Crystal; Theory; Remark; Exchange rate per path with a surface atom at 25 °C [s⁻¹]; Exchange rate per path with a surface atom at 100 °C [s⁻¹]; Exchange rate per path with a surface atom at 250 °C [s⁻¹]; Exchange rate per path with a surface atom at 400 °C [s⁻¹]
Os/Au(111) (single adatom); transition-state theory on PBEsol with r2SCAN+rVV10's prefactor; "the same calculation in r2SCAN+rVV10 missed its lab check on barriers; the prefactor is assumed, and may be tenfold off"; 43; 6000; 1.7e+06; 3.9e+07
Al/Cu(110) (single adatom); transition-state theory on r2SCAN+rVV10; "this method missed its lab check on barriers; the prefactor is assumed, and may be tenfold off"; 3.7e+08; 2.3e+09; 1.9e+10; 6.1e+10